DFT results

HSE06 on r²SCAN geometries predicts that a Ga atom (neighbours O at 1.83, 1.86, 1.89 and 1.91 Å; nearest metal In at 3.10 Å; 3.9 Å from the defect) at an O vacancy (charge +2; the missing O was bonded to 2 In and 1 Ga; nearest metals Ga at 2.0 Å, In at 2.4 Å, Zn at 2.8 Å, Ga at 2.8 Å and In at 2.8 Å) in InGaZnO4 (amorphous, low density, 4.75 g/cm³) (remark: such values missed their lab check; a learned potential made the glass; includes a lasting rearrangement of the glass) has a ⁷¹Ga NMR quadrupolar coupling parameter C_Q of 15.0 MHz and an asymmetry ηQ of the quadrupole coupling tensor of 0.35.